compound	system	functional	remark	high-frequency dielectric constant along a	high-frequency relative permittivity ε∞ in the b direction	clamped-ion dielectric constant in the c direction
(Mg + W)-doped rutile TiO2 (8-f.u. cell, Ti sites substituted with 1 Mg and 1 W)	stress-free P1 cell, most stable atomic arrangement found, axes from the ideal rutile unit cell (a ≤ b)	DFT (LDA)	the same calculation in PBEsol on the r2SCAN+rVV10 structure missed its lab check	6.79	6.80	7.36
Ca-doped SrTiO3 perovskite (1 Ca replacing Sr per 8 f.u.)	fully relaxed, P-4m2, pseudocubic setting, a ≤ b ≤ c	DFT (LDA)	the same calculation in PBEsol on the r2SCAN+rVV10 structure missed its lab check	6.33	6.33	6.40
perovskite SrTiO3	(001) film at +2% biaxial strain, space group Ima2, pseudocubic axes a ≤ b	DFT (LDA)	the same calculation in PBEsol on the r2SCAN+rVV10 structure missed its lab check	5.83	5.83	6.17
rutile cell of 8 TiO2 formula units with 2 Ti replaced with Y and 1 O atom removed	film orientation: (110), biaxial strain: 0%, configuration: lowest-energy found, space group: Imm2, axes: ideal rutile (a ≤ b)	DFT-PBEsol	the same calculation in PBEsol on the r2SCAN+rVV10 structure missed its lab check; for one orientation of the dopants	5.31	5.31	5.90
rutile TiO2 with 1 Al for Ti and 1 F for O in 8 formula units	lowest arrangement found, (110) film clamped to the lattice of SnO2, space group P1, the ideal rutile cell's axes a ≤ b	PBEsol on r2SCAN+rVV10 geometries	this method missed its lab check	6.00	5.88	6.10
coherent periodic TiO2/HfO2 multilayer in the anatase structure with (001)-oriented layers	2/2 cation monolayers per period, unstressed, P21/m phase, axes as in the undistorted anatase cell, a ≤ b	DFT (LDA)	the same calculation in PBEsol on the r2SCAN+rVV10 structure missed its lab check	5.33	5.27	4.94
rock-salt MgO with 2 Be for Mg in 16 formula units	one quasi-random cell, (111) film clamped to the lattice of VN, space group P1, pseudocubic axes a ≤ b ≤ c	PBEsol on r2SCAN+rVV10 geometries	this method missed its lab check	3.16	3.16	3.18
perovskite SrTiO3	(111) film clamped to the lattice of BaSnO3, space group Cc, pseudocubic axes a ≤ b ≤ c	DFT (LDA)	the same calculation in PBEsol on the r2SCAN+rVV10 structure missed its lab check	5.36	5.53	5.54
Sn-doped CaTiO3 perovskite (3 Sn replacing Ti per 8 f.u.)	single SQS, zero stress, space group P1, pseudocubic axes with a ≤ b ≤ c	PBEsol on r2SCAN+rVV10 geometries	this method missed its lab check	5.30	5.30	5.21
8-formula-unit anatase TiO2 supercell with 6 Zr substituted for Ti	single SQS, zero stress, space group P-1, ideal anatase axes with a ≤ b	DFT-PBEsol	the same calculation in PBEsol on the r2SCAN+rVV10 structure missed its lab check	5.04	5.08	4.72
Si-doped SrTiO3 perovskite (1 Si replacing Ti per 4 f.u.)	fully relaxed, P4/m, pseudocubic setting, a ≤ b ≤ c	DFT (LDA)	the same calculation in PBEsol on the r2SCAN+rVV10 structure missed its lab check	5.75	5.75	5.71
RP-phase Sr4Ti3O10	(001) film at -1% biaxial strain, space group Cmce, the ideal Ruddlesden-Popper cell's axes a ≤ b	DFT (LDA)	the same calculation in PBEsol on the r2SCAN+rVV10 structure missed its lab check	5.79	5.79	5.50
TiO2:In,F (rutile, 1 In_Ti + 1 F_O in 8 f.u.)	most stable of the configurations tested, unstressed, monoclinic Cm, axes as in ideal rutile with a ≤ b	DFT (LDA)	the same calculation in PBEsol on the r2SCAN+rVV10 structure missed its lab check	6.51	6.51	7.33
Ba-doped SrTiO3 perovskite (3 Ba replacing Sr per 4 f.u.)	lowest arrangement found, (001) film at +2% biaxial strain, space group Pmm2, pseudocubic axes a ≤ b	DFT (LDA)	the same calculation in PBEsol on the r2SCAN+rVV10 structure missed its lab check; for one orientation of the dopants	5.77	5.77	6.29
(Al + Ta)-doped rutile TiO2 (8-f.u. cell, Ti sites substituted with 1 Al and 1 Ta)	lowest-energy configuration found, (101) film coherently strained to SnO2, space group P1, ideal rutile axes	DFT-PBEsol	the same calculation in PBEsol on the r2SCAN+rVV10 structure missed its lab check; for one orientation of the dopants	5.67	5.62	7.11
rocksalt MgO/BeO (001) superlattice	cation planes per layer: 3 and 1, stress: zero, space group: P21, axes: pseudocubic with a ≤ b	PBEsol on r2SCAN+rVV10 geometries	this method missed its lab check; functionals give different space groups	3.14	3.16	3.24